Computed values

| Formula | Space group | Functional | Remark | Formation energy from the elements [eV per atom] |
|---|---|---|---|---|
| HfWN2 | P-6m2 | DFT-r2SCAN | - | -0.85 |
| SrIrGe2 | R-3m | RPA@r2SCAN | doubtful: it includes the strain energy of another functional's geometry | -0.50 |
| CaZrIr | P4/nmm | DFT-PBEsol | - | -0.52 |
| W3TaSe4Te4 | Pmm2 | rVV10 | - | -0.28 |
| Cd2Be2STe3 | P3m1 | r2SCAN+SOC | - | -0.41 |
| LuSc3N2O3 | Cm | SevenNet-l3i5 (machine-learned potential) | - | -2.65 |
| RuPd2NiGe2 | P-4m2 | AM05 | doubtful: it includes the strain energy of another functional's geometry | -0.33 |
| NbAu | Pmma | DFT-PBEsol | - | -0.16 |
| LaPtBiO6 | P312 | DFT-r2SCAN | - | -1.69 |
| MgScTiCSn | Pmmm | DFT (LDA) | - | -0.45 |
| BaSr3AsBiO | I4mm | DFT-PBEsol | - | -1.59 |
| BaPbTe2 | R3m | PET-MAD-S 1.6 (machine-learned potential) | - | -1.26 |
| TaCuGe2 | P4/nmm | TM | doubtful: the cell isn't fully relaxed | -0.29 |
| Ni5BiTe2 | I4/mmm | rVV10 | - | 0.00 |
| CaRuZn | Imma | DFT (LDA) | - | -0.19 |
| Sc2AlO | P63/mmc | DFT-r2SCAN | - | -1.79 |